Simulation summary

PBEsol run on Ca1 O4 S1 (space group F-43m), +0.5% uniaxial strain along [001] finished: computed energy gap = 5.18 eV
LDA run on K2 Li1 O6 Os2 (space group R-3) (remark: doubtful: it includes the strain energy of another functional's geometry) finished: heat of formation = -1.54 eV atom⁻¹